DFT (PBEsol) run on Mo(110) with no preadsorbed species, band of the symmetric C-H stretch of CH3 bonded to Ga (one mode per cell) at the reacting site after the step GaMe3 → GaMe2* + Me*, slab model with a cell area of 1.1 nm² (remark: the product may have lower forms) finished: average interatomic distance in the bonds that stretch = 1.102 Å
HSE06-D3(BJ)//r2SCAN+rVV10 run on alpha-AlF3 (01-12), 6-fold coordinated site, reaction Al* + F* + NH3(g) → Al(NH2)* + HF(g) at a top Al atom (originally bonded to 6 F), in-plane supercell area: 1.92 nm2 (remark: not checked against measurements) finished: reaction energy of ligand uptake = 0.38 eV
rev-vdW-DF2 run on Ru(0001) with no preadsorbed species, band of the symmetric C-H stretch of CH3 bonded to Ga (2 modes per cell) at the reacting site after the step GaMe3 → GaMe2* + Me*, slab model with a cell area of 1.0 nm² (remark: not checked against measurements; the product may have lower forms) finished: out-of-plane IR intensity per cell = 12 km/mol
r2SCAN+rVV10 run on short-circuited Pt(111)/wurtzite Al0.67Sc0.33N(0001)/Pt(111) capacitor, 8 cation planes thick, ordered alloy with zigzag chains of the rarer cation, fcc Pt strained to fit the film, abrupt single-domain model, with Sc in place of all the outermost cations at its top interface, polarized away from the top interface, planes counted from the interface that the polarization points away from (remark: not checked against measurements) finished: out-of-plane polar displacement of cations relative to anions in cation layer 7 = 0.49 Å, out-of-plane polar displacement of cations relative to anions in cation layer 8 = 0.55 Å
r2SCAN on HSE06 geometries run on rutile tin(IV) oxide, fluorine–indium complex (F_{O}–In_{Sn}), charge +1, spin 1/2, about Cs symmetry, nucleus: O with 2 Sn at 2.17 to 2.18 Å and 1 In at 2.29 Å, with the most spin finished: ¹⁷O CQ = -8.42 MHz, ∫(ρ↑ − ρ↓) dV over the atom's Voronoi cell = 0.671 electrons
DFT (PBEsol) run on hydroxylated α-Al2O3(0001), with 15.3 bridging OH per nm², band of the antisymmetric C-H stretch of CH3 bonded to Si (the higher in wavenumber of 2 such; 2 modes per cell) at the reacting site after the step O-H* + O-SiMe2(NMe2)* → (O)2SiMe2* + HNMe2 (earlier: SiMe2(NMe2)2 binds at O-H and loses NMe2 as HNMe2), 1.4 nm² cell (remark: such values missed their lab check in r2SCAN+rVV10; the product may have lower forms) finished: mean harmonic wavenumber weighted by IR intensity = 3072 1/cm
PBE0-D3(BJ) on r2SCAN+rVV10 geometries run on amorphous As2Se3, one CO2 molecule, at one cell's lowest site, centred 2.54 Å from the nearest atom of the undisturbed glass, closest contact O to As 2.93 Å (remark: not checked against measurements; a learned potential made the glass) finished: E_sol (vs. free gas, < 0 if bound) = -0.21 eV
r2SCAN+rVV10 run on (0001)-oriented β-Si3N4 covered by NH2 and NH species at respective areal densities of 6.0 and 6.0 per nm², etch step (*N)2SiF2 + PF3(g) → (*N)SiF3 + *N(PF2) (PF3 breaking the Si-N back bond; once the site has reacted with 1 HF; the site also has a dative bond to *NH2), lateral cell size: 1.50 nm² (remark: other bonds change too) finished: ZPE correction to the activation energy from the adsorbed state = -0.01 eV, ZPE correction to the transition-state energy relative to the separated reactants = 0.00 eV, ΔZPE of reaction, from isolated reactants to product = 0.02 eV
PW6B95-D3(BJ)//ωB97X-D3(BJ) run on protonolysis reaction Ga(CH3)2F(g) + HF(g) → Ga(CH3)F2(g) + CH4(g) (remark: the same calculation in ωB97M-V missed its lab check on activation energies) finished: enthalpy of the singlet transition state relative to the separated reactants at 298 K = 28.1 kJ mol⁻¹
r2SCAN on r2SCAN+rVV10 geometries run on a free-standing (101) film of 6 cation layers cut from tetragonal (P42/nmc) Hf0.5Zr0.5O2, indexed on a 3.6 × 3.6 × 5.2 Å cell, Hf and Zr in alternate planes, with 2 H2O taken up on each face, doped with 2 N for O and 1 O vacancy per 45 Å² cell, dopants in the outermost cation layer at the face with the higher vacuum level before doping (remark: not checked against measurements; sensitive to the arrangement of H) finished: vacuum-level offset relative to its undoped value (high-E_vac face minus low-E_vac face, labelled prior to doping) = -0.65 eV
ωB97M-V/SMD//B3LYP-D4 run on the first transition state in the aqueous cleavage of the Si-O bond of SiF-O at a bridgehead of the cage Si(OSiH2O)3SiH (a cluster model of SiO2) by HF2⁻, 3 further explicit waters, etchant at 1 mol/L, associative path; at this point: Si-F forms finished: Wiberg bond index of the Si–O bond to the leaving group = 0.65, IAO charge on the central Si atom = 1.96 e, leaving O atom charge (IAO) = -1.02 e, forming-bond Si–F Wiberg index = 0.21
RPBE run on diffusion of Pt along the Cu(111)–TaN(0001) coincidence boundary, with Ta-terminated WC-type TaN, near-coincidence 4:3 cell, rotated through 30°, TaN layer under -0.6% and -0.6% in-plane strain (remark: the same calculation in r2SCAN missed its lab check; an idealized interface) finished: energy change on segregation from the lowest-energy site in bulk Cu (negative if energetically favourable) = -0.44 eV
ωB97M-V//ωB97X-D3(BJ) run on gas-phase dissociation NbCl5(NHMe2)⁻ → NbCl4(NHMe2) + Cl⁻ (remark: not checked against measurements) finished: ΔE of dissociation at 0 K = 2.28 eV
PBEsol ΔSCF on r2SCAN+rVV10 geometries run on (0001)-oriented AlN with three-quarters of a monolayer of fluorine atoms, referenced to the topmost aluminum layer, surface Al atom (bonded to 3 N and F; 1.8 Å below the adsorbate-free surface's top heavy atom) beside intact adsorbed ZrCl4, adsorbed at a surface density of 1.00 × 10¹⁴ per cm² (remark: its lab check passed, but had no case like this; the slab has an unscreened polarization field; the slab's own field lowers the top's lines by roughly 0.55 eV against the substrate's; its calibration, in a metal, may not carry over; a bond of the surface opens) finished: Al 2p3/2 BE (vs. E_vac of the adsorbate-free surface, one-point calibration to experiment) = 80.66 eV
r2SCAN meta-GGA run on amorphous oxide of In and Ga in the atomic ratio 1:1, O atom (bonded to 2 In and 1 Ga; 2.98 Å from the defect) at an O vacancy (charge +2; the missing O was bonded to 1 In and 2 Ga; nearest metals Ga at 2.1 Å, In at 2.3 Å, Ga at 2.4 Å, Ga at 3.0 Å and In at 3.5 Å) (remark: not checked against measurements; a learned potential made the glass; without the cell's charged background, about 0.2 eV higher per unit of positive charge; with the core hole its sign may differ) finished: initial-state oxygen 1s core-electron binding energy minus its mean value in the film without defects = 0.15 eV, initial-state O 1s core-level binding energy shift relative to the same atom in the defect-free structure = 0.21 eV
r2SCAN meta-GGA run on a-In2O3, O atom (bonded to 4 In at 2.13 to 2.29 Å) (the higher in coupling of 2 such), pristine structure from quench run 7 (remark: such values missed their lab check; a learned potential made the glass; the sign means little, as η is near 1) finished: NQCC C_Q for ¹⁷O = 2.02 MHz, asymmetry parameter η of the electric field gradient tensor = 0.97
HSE06-D3(BJ)//r2SCAN+rVV10 run on (101) surface of α-cristobalite SiO2 with 4.9 Q³ silanols per nm², reaction Si-O-H* + Ti(OMe)4 → Si-O-Ti(OMe)3* + MeOH (next cycle's ligand exchange; following O-H* + SiCl4 → O-SiCl3* + HCl and then O-SiCl3* + H2O → O-SiCl2(OH)* + HCl and then O-SiCl2(OH)* + H2O → O-SiCl(OH)2* + HCl and then O-SiCl(OH)2* + H2O → O-Si(OH)3* + HCl; the grafted Si is bonded to one O of the surface), computational cell spanning 1.63 nm^2 (remark: r2SCAN+rVV10 missed its lab check on barriers) finished: ΔE‡ relative to the adsorbed reactants = 0.40 eV, transition-state energy relative to the separated reactants = -0.84 eV, ΔE‡_rev (adsorbed products → TS) = 0.44 eV, overall barrier Eb (biggest climb from any state to a downstream state, up to and including desorption) = 0.65 eV
LDA on r2SCAN+rVV10 geometries run on shorted thin-film capacitor of wurtzite-structured Ga0.67Sc0.33N(0001) with Ru-terminated RuAl(001) as top and bottom electrodes, film of 8 cation planes, ordered alloy, rarer cation arranged in zigzag chains, RuAl in the CsCl structure strained in-plane to the film, one polarization domain (remark: not checked against measurements; an interface reacted) finished: out-of-plane internal field E_int in the film (positive if parallel to the polarization) = -2.9 MV/cm
DD-PBE0 run on H interstitial in an amorphous Sn-Zn mixed oxide (Sn:Zn = 1:2 by moles of metal), model 3 (154 atoms/cell) (remark: a learned potential made the glass; the activation energy is too high, to judge by measurements on In-Ga-Zn oxides) finished: long-range Em from the lowest-energy site in the +1 charge state = 1.30 eV
r2SCAN-D4//ωB97X-D3(BJ) run on gas-phase abstraction from HfI4 by SiCl3 to form HfI3 and SiCl3I (remark: the same calculation in ωB97M-V missed its lab check on activation energies; the saddle lies below the separated products; part of the path wasn't followed, so the barrier may be higher; strong spin-orbit coupling is left out) finished: transition-state enthalpy at 298 K (relative to the separated reactants, doublet path) = 18.7 kJ/mol
r2SCAN+rVV10 run on perovskite (CaTiO3)_8 containing 3 Ca-site Nd and 3 Ti-site Al, single SQS, zero stress, space group P1, pseudocubic axes with a ≤ b ≤ c (remark: not checked against measurements; the perovskite cell's tilts and polarity may come from its cation order) finished: mean octahedron–anion–octahedron bond angle = 158.3 °, maximum lattice angle deviation from 90° = 0.2 °
one-shot HSE06 on r2SCAN+rVV10 orbitals and geometries run on a free-standing (001) film of 6 cation layers cut from antipolar orthorhombic (Pbca) ZrO2, indexed on a 10.1 × 5.3 × 5.1 Å cell, bare, doped with 2 La for Zr and 1 O vacancy per 53 Å² cell, dopants in the second cation layer (remark: not checked against measurements) finished: La dopant formation energy with hexagonal La2O3 as source and monoclinic ZrO2 as sink = -0.454 eV per La
HISS run on Ge on Si's site near the interface of SiO2 on Si0.5Ge0.5(001) strained to Si, 5.8 Å into the amorphous SiO2 from interface 1, at a site bonded to 4 O, Fermi level at the VBM of Si0.5Ge0.5, against Ge and Si (remark: one site in one model; not checked against measurements) finished: ΔEf, charge state 0 = 3.90 eV
LAK on r2SCAN geometries run on amorphous InGaZnO_x (In/Ga/Zn molar ratio 1/4/1), Ga atom (bonded to 4 O; 4.00 Å from the defect) at an O vacancy holding one H (charge -1; as H on metal; the missing O was bonded to 3 Ga and 1 Zn; nearest metals Ga at 1.5 Å, Ga at 1.8 Å, Zn at 2.2 Å, Ga at 2.4 Å and Zn at 3.4 Å) (remark: such values missed their lab check; a learned potential made the glass; it may ionize in a larger cell; metals trap two of the electrons, and in HSE06 such forms are almost never as stable as charge +1) finished: ⁷¹Ga C_Q = 18.7 MHz